First-principles data

Crystal, System, Theory, Remark, Result
amorphous In-Zn oxide (In:Zn = 1:2), "O atom (bonded to 1 In and 3 Zn; 3.10 Å from the defect) at an O vacancy holding one H (charge -1; as H on metal; the missing O was bonded to 2 In and 2 Zn; nearest metals Zn at 1.9 Å, In at 2.1 Å, Zn at 2.4 Å, In at 2.5 Å and Zn at 2.9 Å)", r2SCAN, "such values missed their lab check; a learned potential made the glass; it may ionize in a larger cell; metals trap two of the electrons, and in HSE06 such forms are almost never as stable as charge +1; includes a lasting rearrangement of the glass", quadrupole coupling C_Q of ¹⁷O 3.39 MHz; field-gradient asymmetry η 0.15
amorphous In-Zn-O with In:Zn = 1:3, "O atom (bonded to 2 In and 2 Zn at 2.01 to 2.16 Å), defect-free, melt-quenched sample 7", LAK on r2SCAN geometries, such values missed their lab check; a learned potential made the glass, quadrupole coupling C_Q of ¹⁷O -3.35 MHz